{"formula": "Nb2AsP", "sg": "Imm2", "case": "neutral Nb vacancy (next to 2 As and 4 P), 36-atom cell, from the pure elements", "xc": "DFT-r2SCAN", "E_form [eV]": 4.25}
{"formula": "Ti₂Mo₂C₃", "sg": "R3m, No. 160", "case": "neutral titanium vacancy (site 2 of 2), 28 atoms per supercell, pure elements as reference", "xc": "DFT (LDA)", "remark": "doubtful: it includes the strain energy of another functional's geometry", "E_form [eV]": 4.13}
{"formula": "GaAlAs2", "sg": "P3m1", "case": "neutral Al vacancy (site 2 of 3), 48-atom cell, from the pure elements", "xc": "DFT-PBEsol", "E_form [eV]": 3.64}
{"formula": "Ba₄In₂S₅Te₂", "sg": "P4/mbm, No. 127", "case": "neutral antisite sulfur on the tellurium sublattice, 26 atoms per supercell, pure elements as reference", "xc": "DFT-PBE", "E_form [eV]": -0.30}
{"formula": "Al₂BAs₃", "sg": "P3m1, No. 156", "case": "neutral aluminum vacancy (site 2 of 2), 24 atoms per supercell, pure elements as reference", "xc": "DFT-PBEsol", "remark": "doubtful", "E_form [eV]": 2.67}
{"formula": "TiTaAl₄", "sg": "Imma, No. 74", "case": "neutral antisite titanium on the tantalum sublattice, 24 atoms per supercell, pure elements as reference", "xc": "MACE-MPA-0 (machine-learned potential)", "E_form [eV]": -0.62}
{"formula": "Li₄Na₂HgPb", "sg": "P4/mmm, No. 123", "case": "neutral mercury vacancy, 32 atoms per supercell, pure elements as reference", "xc": "PET-OMat-S (machine-learned potential)", "E_form [eV]": 1.39}
{"formula": "MnFePd3Ni3", "sg": "P-4m2", "case": "neutral Mn vacancy, 32-atom cell, from the pure elements", "xc": "DFT-PBEsol", "E_form [eV]": 1.81}
{"formula": "WMoB", "sg": "P3m1", "case": "neutral B interstitial, 27-atom cell, from the pure elements", "xc": "DFT-r2SCAN", "E_form [eV]": 0.08}
{"formula": "ordered Hf₀.₅Ti₀.₅O₂", "sg": "Pc, No. 7", "case": "neutral titanium vacancy, 24 atoms per supercell, pure elements as reference", "xc": "SevenNet-0 (machine-learned potential)", "remark": "doubtful: it relaxed to a cell whose proportions differ from the given one's by over 8%", "E_form [eV]": 14.89}
{"formula": "TiSSe", "case": "neutral titanium vacancy in a sheet, 36 atoms per supercell, pure elements as reference", "xc": "DFT-PBE", "remark": "doubtful: it includes the strain energy of another functional's geometry", "E_form [eV]": 5.82}
{"formula": "indium(III) arsenide", "sg": "P3m1, No. 156", "case": "neutral hydrogen interstitial defect, 36 atoms per supercell, pure elements as reference", "xc": "PBEsol+D3", "remark": "doubtful: it includes the strain energy of another functional's geometry", "E_form [eV]": 0.89}
{"formula": "Ga₅BAs₆", "sg": "Pmm2, No. 25", "case": "neutral gallium vacancy (site 2 of 3), 24 atoms per supercell, pure elements as reference", "xc": "PET-OMat-S+D3(BJ) (machine-learned potential)", "E_form [eV]": 2.77}
{"formula": "IrCoSi₄", "sg": "R3̄m, No. 166", "case": "neutral silicon vacancy (10-fold site), 24 atoms per supercell, pure elements as reference", "xc": "DFT-PBEsol", "E_form [eV]": 2.64}
{"formula": "Ti₈C₅", "sg": "R3̄m, No. 166", "case": "neutral carbon vacancy (site 1 of 3), Ti-rich environment, 26 atoms per supercell", "xc": "DFT-r2SCAN", "E_form [eV]": 0.83}
{"formula": "anti-CdI2-type tantalum hemicarbide", "case": "neutral native tantalum interstitial, C-rich environment, 27 atoms per supercell", "xc": "DFT-PBE", "remark": "doubtful: it includes the strain energy of another functional's geometry", "E_form [eV]": 11.07}
{"formula": "SnGeBi4Se4Te4", "case": "neutral Sn-on-Bi antisite (site 2 of 4) in a sheet, 28-atom cell, from the pure elements", "xc": "PET-OMat-S+D3(BJ) (machine-learned potential)", "E_form [eV]": -0.42}
{"formula": "ordered Si₀.₅Ge₀.₁₂₅Sn₀.₃₇₅", "sg": "Cm, No. 8", "case": "neutral antisite tin on the germanium sublattice, 32 atoms per supercell, pure elements as reference", "xc": "DFT-PBE", "E_form [eV]": 0.10}
{"formula": "ScTiN₂", "sg": "R3̄m, No. 166", "case": "neutral antisite titanium on the scandium sublattice, 28 atoms per supercell, pure elements as reference", "xc": "DFT-PBE", "remark": "doubtful: it includes the strain energy of another functional's geometry", "E_form [eV]": 0.33}
{"formula": "hausmannite (trimanganese tetraoxide)", "case": "neutral manganese vacancy (site 1 of 2), O-rich environment, 28 atoms per supercell", "xc": "DFT-PBE", "remark": "not the ground state", "E_form [eV]": -2.02}
{"formula": "half-Heusler niobium iron antimonide", "case": "neutral antisite antimony on the niobium sublattice, 24 atoms per supercell, pure elements as reference", "xc": "DFT-r2SCAN", "E_form [eV]": 1.94}
{"formula": "Sr₂CrO₄Cl", "sg": "Pbcm, No. 57", "case": "neutral carbon interstitial defect, 32 atoms per supercell, pure elements as reference", "xc": "r²SCAN+rVV10", "remark": "doubtful: it includes the strain energy of another functional's geometry", "E_form [eV]": 3.82}
{"formula": "ZrTaSi2", "sg": "R-3m", "case": "neutral Si vacancy, 28-atom cell, from the pure elements", "xc": "DFT-PBE", "E_form [eV]": 1.54}
{"formula": "AgCu₇O₄", "sg": "P2/m, No. 10", "case": "neutral native silver interstitial, 24 atoms per supercell, pure elements as reference", "xc": "DFT-PBEsol", "E_form [eV]": 1.63}